First-principles data

At the DFT (r2SCAN) level, the (131) surface of LaThCo4B4 (Cmmm) (no spin) shows a γ_surf of 2.05 J/m^2.